[DFT (r2SCAN)] monoclinic Ag2HfCl2Br4 [C2/m]: average Ag-site bond length (11 nearest neighbors) = 3.533 Å